Computed values

added chlorine atom in amorphous Ru<sub>37</sub>Ta<sub>37</sub>N<sub>26</sub>, in one cell, at the most stable site, with nearby atoms Ru 2.40, Ta 2.47, Ru 2.55, Ta 2.76, Ta 2.86, Ta 3.07, Ta 3.13 Å away by r²SCAN (remark: a most stable site has a host atom moved to another place, and a lower one may have been missed; a learned potential made the glass) → lowest of the three Cl vibrational frequencies with host atoms fixed 169 1/cm, middle of the three Cl normal-mode frequencies in a rigid host 233 1/cm, highest of the three Cl vibrational frequencies with host atoms fixed 300 1/cm